DFT results

Ti3In in Cmcm was studied in r2SCAN, where its calculated E_gap equals 0.00 eV. Cs2PdSb2 in No. 63 was studied in HISS, where its calculated E_gap equals 1.41 eV. InCuSnS3 in No. 40 was studied in HSE06, where its calculated E_gap equals 1.52 eV. Within HSE12s, a (11-20)-oriented KPF6 surface in No. 148 (3.7 Å thick) is found to have a calculated E_gap of 10.09 eV. a (110)-oriented Ta5VMo4 surface in No. 123 (9.0 Å thick) was studied in HSE06, where its calculated E_gap equals 0.00 eV. YbZn2As2 in No. 164 was studied in r²SCAN+SOC, where its calculated E_gap equals 0.00 eV. The (10-11) surface of MgHfO3 in R-3 (13.1 Å film) was studied in HSEsol, where its calculated E_gap equals 5.20 eV. Within OFR2, Sr2Pt2Al3 in No. 12 is found to have a calculated E_gap of 0.00 eV. The (110) surface of Hf4CN in I41md (10.7 Å film) was studied in HSE12s, where its calculated E_gap equals 0.00 eV. La6SbBi2As3 in No. 5 was studied in HSE06, where its calculated E_gap equals 0.00 eV. Within HISS, PdCu4Ni2 in No. 2 is found to have a calculated E_gap of 0.00 eV. Within HISS, a (101)-oriented YGa6 surface in No. 125 (9.2 Å thick) is found to have a calculated E_gap of 0.00 eV.